DFT results

| formula | system | method | remark | bond length H-P (at the defect) [Å] |
|---|---|---|---|---|
| zircon (ZrSiO4) | substitutional phosphorus impurity at the silicon site next to a hydrogen interstitial, charge -2, C1 symmetry | HSE06 at r2SCAN's lattice | the structure may be metastable in r2SCAN | 1.379 |